Computed values

[HSE06+SOC] orthorhombic LuScO3 (Pnma, orthorhombic), n-type carriers: thermoelectric power at 300 K and a carrier density of 1e+18 cm⁻³ = -665 μV/K, thermoelectric power at 300 K and a carrier density of 1e+19 cm⁻³ = -468 μV/K, thermoelectric power at 300 K and a carrier density of 1e+20 cm⁻³ = -275 μV/K, thermoelectric power at 300 K and a carrier density of 1e+21 cm⁻³ = -121 μV/K
[r2SCAN+SOC] Sr7Hf(BO3)6 (R-3), electrons: thermoelectric power at 300 K and a carrier density of 1e+18 cm⁻³ = -448 μV/K, thermoelectric power at 300 K and a carrier density of 1e+19 cm⁻³ = -254 μV/K, thermoelectric power at 300 K and a carrier density of 1e+20 cm⁻³ = -93 μV/K, thermoelectric power at 300 K and a carrier density of 1e+21 cm⁻³ = -10 μV/K
[r2SCAN+SOC] orthorhombic LaTe2 (Pma2, orthorhombic), valence-band holes (remark: The undoped crystal's own electrons and holes change the coefficient by 10 μV/K or more up to 10²⁰ per cm³ at 300 K, up to 10²⁰ at 600 K and up to 10²⁰ at 900 K, and the second set's often at heavier doping and lower temperature too. Those values hang on the overlap, and on giving electrons and holes the same relaxation time. r2SCAN can close a real gap. HSE06 gives these bands no gap): thermoelectric power at 300 K and a carrier density of 1e+18 cm⁻³ = 76 μV/K, thermoelectric power at 300 K and a carrier density of 1e+19 cm⁻³ = 79 μV/K, thermoelectric power at 300 K and a carrier density of 1e+20 cm⁻³ = 81 μV/K, thermoelectric power at 300 K and a carrier density of 1e+21 cm⁻³ = 12 μV/K
[r2SCAN+SOC] cubic Bi12SnO20 (I23, cubic), valence-band holes: thermoelectric power at 300 K and a carrier density of 1e+18 cm⁻³ = 612 μV/K, thermoelectric power at 300 K and a carrier density of 1e+19 cm⁻³ = 415 μV/K, thermoelectric power at 300 K and a carrier density of 1e+20 cm⁻³ = 224 μV/K, thermoelectric power at 300 K and a carrier density of 1e+21 cm⁻³ = 78 μV/K
[r2SCAN+SOC] orthorhombic BiV3O9 (C2221, orthorhombic), valence-band holes: thermoelectric power at 300 K and a carrier density of 1e+18 cm⁻³ = 716 μV/K, thermoelectric power at 300 K and a carrier density of 1e+19 cm⁻³ = 518 μV/K, thermoelectric power at 300 K and a carrier density of 1e+20 cm⁻³ = 321 μV/K, thermoelectric power at 300 K and a carrier density of 1e+21 cm⁻³ = 133 μV/K
[r2SCAN+SOC] rhombohedral C (R-3m, rhombohedral), n-type carriers (remark: The undoped crystal's own electrons and holes change the coefficient by 10 μV/K or more up to 10²⁰ per cm³ at 300 K, up to 10²⁰ at 600 K and up to 10²⁰ at 900 K, and the second set's often at heavier doping and lower temperature too. Those values hang on the overlap, and on giving electrons and holes the same relaxation time. r2SCAN can close a real gap. HSE06 gives these bands no gap): thermoelectric power at 300 K and a carrier density of 1e+18 cm⁻³ = -5 μV/K, thermoelectric power at 300 K and a carrier density of 1e+19 cm⁻³ = -15 μV/K, thermoelectric power at 300 K and a carrier density of 1e+20 cm⁻³ = -53 μV/K
[r2SCAN+SOC] tetragonal Mg2CdZn2Te5 (I-4m2, tetragonal), n-type carriers: thermoelectric power at 300 K and a carrier density of 1e+18 cm⁻³ = -256 μV/K, thermoelectric power at 300 K and a carrier density of 1e+19 cm⁻³ = -96 μV/K, thermoelectric power at 300 K and a carrier density of 1e+20 cm⁻³ = -25 μV/K
[HSE06+SOC] BaSrMgP2 (Cmc21), holes: thermoelectric power at 300 K and a carrier density of 1e+18 cm⁻³ = 483 μV/K, thermoelectric power at 300 K and a carrier density of 1e+19 cm⁻³ = 290 μV/K, thermoelectric power at 300 K and a carrier density of 1e+20 cm⁻³ = 133 μV/K, thermoelectric power at 300 K and a carrier density of 1e+21 cm⁻³ = 55 μV/K
[HSE06+SOC] clinopyroxene ZnSiO3, n-type carriers: thermoelectric power at 300 K and a carrier density of 1e+18 cm⁻³ = -383 μV/K, thermoelectric power at 300 K and a carrier density of 1e+19 cm⁻³ = -194 μV/K, thermoelectric power at 300 K and a carrier density of 1e+20 cm⁻³ = -59 μV/K
[HSE06+SOC] orthorhombic PdGeS (Pca21, orthorhombic), valence-band holes: thermoelectric power at 300 K and a carrier density of 1e+18 cm⁻³ = 502 μV/K, thermoelectric power at 300 K and a carrier density of 1e+19 cm⁻³ = 305 μV/K, thermoelectric power at 300 K and a carrier density of 1e+20 cm⁻³ = 127 μV/K, thermoelectric power at 300 K and a carrier density of 1e+21 cm⁻³ = 61 μV/K
[r2SCAN+SOC] tetragonal GaTiSbO6 (P42nm, tetragonal), n-type carriers: thermoelectric power at 300 K and a carrier density of 1e+18 cm⁻³ = -522 μV/K, thermoelectric power at 300 K and a carrier density of 1e+19 cm⁻³ = -326 μV/K, thermoelectric power at 300 K and a carrier density of 1e+20 cm⁻³ = -148 μV/K, thermoelectric power at 300 K and a carrier density of 1e+21 cm⁻³ = -46 μV/K
[HSE06+SOC] monoclinic LuBiO3 (C2/c, monoclinic), n-type carriers: thermoelectric power at 300 K and a carrier density of 1e+18 cm⁻³ = -452 μV/K, thermoelectric power at 300 K and a carrier density of 1e+19 cm⁻³ = -259 μV/K, thermoelectric power at 300 K and a carrier density of 1e+20 cm⁻³ = -98 μV/K, thermoelectric power at 300 K and a carrier density of 1e+21 cm⁻³ = -42 μV/K
[HSE06+SOC] monoclinic C6H4Cu2N4S2 (P21/c, monoclinic), valence-band holes: thermoelectric power at 300 K and a carrier density of 1e+18 cm⁻³ = 600 μV/K, thermoelectric power at 300 K and a carrier density of 1e+19 cm⁻³ = 403 μV/K, thermoelectric power at 300 K and a carrier density of 1e+20 cm⁻³ = 220 μV/K, thermoelectric power at 300 K and a carrier density of 1e+21 cm⁻³ = 87 μV/K
[r2SCAN+SOC] orthorhombic NaAl(CO3)(OH)2 (Imma, orthorhombic), n-type carriers: thermoelectric power at 300 K and a carrier density of 1e+18 cm⁻³ = -420 μV/K, thermoelectric power at 300 K and a carrier density of 1e+19 cm⁻³ = -228 μV/K, thermoelectric power at 300 K and a carrier density of 1e+20 cm⁻³ = -81 μV/K, thermoelectric power at 300 K and a carrier density of 1e+21 cm⁻³ = -37 μV/K
[HSE06+SOC] layered LiCoO2, n-type carriers: thermoelectric power at 300 K and a carrier density of 1e+18 cm⁻³ = -721 μV/K, thermoelectric power at 300 K and a carrier density of 1e+19 cm⁻³ = -522 μV/K, thermoelectric power at 300 K and a carrier density of 1e+20 cm⁻³ = -326 μV/K, thermoelectric power at 300 K and a carrier density of 1e+21 cm⁻³ = -146 μV/K
[r2SCAN+SOC] monoclinic Y2O2(O2) (C2/m, monoclinic), valence-band holes: thermoelectric power at 300 K and a carrier density of 1e+18 cm⁻³ = 710 μV/K, thermoelectric power at 300 K and a carrier density of 1e+19 cm⁻³ = 512 μV/K, thermoelectric power at 300 K and a carrier density of 1e+20 cm⁻³ = 318 μV/K, thermoelectric power at 300 K and a carrier density of 1e+21 cm⁻³ = 146 μV/K
[r2SCAN+SOC] monoclinic AgBi2S3Cl (P21/m, monoclinic), n-type carriers (remark: The undoped crystal's own electrons and holes change the coefficient by 10 μV/K or more up to 10¹⁹ per cm³ at 900 K, and the second set's often at heavier doping and lower temperature too. Those values hang on the gap, and on giving electrons and holes the same relaxation time. r2SCAN usually makes a gap too narrow. HSE06 gives these bands a gap of 1.16 eV): thermoelectric power at 300 K and a carrier density of 1e+18 cm⁻³ = -407 μV/K, thermoelectric power at 300 K and a carrier density of 1e+19 cm⁻³ = -219 μV/K, thermoelectric power at 300 K and a carrier density of 1e+20 cm⁻³ = -92 μV/K, thermoelectric power at 300 K and a carrier density of 1e+21 cm⁻³ = -24 μV/K
[r2SCAN+SOC] monoclinic Ba2GeTe2S2 (P21/m, monoclinic), n-type carriers (remark: The undoped crystal's own electrons and holes change the coefficient by 10 μV/K or more up to 10¹⁸ per cm³ at 900 K, and the second set's often at heavier doping and lower temperature too. Those values hang on the gap, and on giving electrons and holes the same relaxation time. r2SCAN usually makes a gap too narrow. HSE06 gives these bands a gap of 1.49 eV): thermoelectric power at 300 K and a carrier density of 1e+18 cm⁻³ = -461 μV/K, thermoelectric power at 300 K and a carrier density of 1e+19 cm⁻³ = -268 μV/K, thermoelectric power at 300 K and a carrier density of 1e+20 cm⁻³ = -112 μV/K, thermoelectric power at 300 K and a carrier density of 1e+21 cm⁻³ = -27 μV/K
[HSE06+SOC] ReO2F3 (P21/c), electrons (remark: The electrons are so heavy that they may hop rather than move in bands, which the calculation assumes): thermoelectric power at 300 K and a carrier density of 1e+18 cm⁻³ = -795 μV/K, thermoelectric power at 300 K and a carrier density of 1e+19 cm⁻³ = -597 μV/K, thermoelectric power at 300 K and a carrier density of 1e+20 cm⁻³ = -398 μV/K, thermoelectric power at 300 K and a carrier density of 1e+21 cm⁻³ = -198 μV/K
[r2SCAN+SOC] Nb3Sb2Te5 (I-43m), electrons (remark: The undoped crystal's own electrons and holes change the coefficient by 10 μV/K or more up to 10¹⁹ per cm³ at 900 K, and the second set's often at heavier doping and lower temperature too. Those values hang on the gap, and on giving electrons and holes the same relaxation time. r2SCAN usually makes a gap too narrow. HSE06 gives these bands a gap of 1.17 eV): thermoelectric power at 300 K and a carrier density of 1e+18 cm⁻³ = -534 μV/K, thermoelectric power at 300 K and a carrier density of 1e+19 cm⁻³ = -345 μV/K, thermoelectric power at 300 K and a carrier density of 1e+20 cm⁻³ = -194 μV/K, thermoelectric power at 300 K and a carrier density of 1e+21 cm⁻³ = -67 μV/K
[r2SCAN+SOC] monoclinic Ba2ScTaS6 (P21/c, monoclinic), n-type carriers (remark: The undoped crystal's own electrons and holes change the coefficient by 10 μV/K or more up to 10¹⁸ per cm³ at 900 K, and the second set's often at heavier doping and lower temperature too. Those values hang on the gap, and on giving electrons and holes the same relaxation time. r2SCAN usually makes a gap too narrow. HSE06 gives these bands a gap of 1.47 eV): thermoelectric power at 300 K and a carrier density of 1e+18 cm⁻³ = -554 μV/K, thermoelectric power at 300 K and a carrier density of 1e+19 cm⁻³ = -365 μV/K, thermoelectric power at 300 K and a carrier density of 1e+20 cm⁻³ = -193 μV/K, thermoelectric power at 300 K and a carrier density of 1e+21 cm⁻³ = -44 μV/K
[HSE06+SOC] Ba2ZnF6 (I4/mmm), holes: thermoelectric power at 300 K and a carrier density of 1e+18 cm⁻³ = 791 μV/K, thermoelectric power at 300 K and a carrier density of 1e+19 cm⁻³ = 593 μV/K, thermoelectric power at 300 K and a carrier density of 1e+20 cm⁻³ = 395 μV/K, thermoelectric power at 300 K and a carrier density of 1e+21 cm⁻³ = 200 μV/K
[HSE06+SOC] monoclinic Sn2O3 (C2/m, monoclinic), n-type carriers: thermoelectric power at 300 K and a carrier density of 1e+18 cm⁻³ = -420 μV/K, thermoelectric power at 300 K and a carrier density of 1e+19 cm⁻³ = -228 μV/K, thermoelectric power at 300 K and a carrier density of 1e+20 cm⁻³ = -77 μV/K, thermoelectric power at 300 K and a carrier density of 1e+21 cm⁻³ = -44 μV/K
[r2SCAN+SOC] cubic PtIn6Ge2O9 (Fm-3m, cubic), valence-band holes: thermoelectric power at 300 K and a carrier density of 1e+18 cm⁻³ = 715 μV/K, thermoelectric power at 300 K and a carrier density of 1e+19 cm⁻³ = 517 μV/K, thermoelectric power at 300 K and a carrier density of 1e+20 cm⁻³ = 323 μV/K, thermoelectric power at 300 K and a carrier density of 1e+21 cm⁻³ = 147 μV/K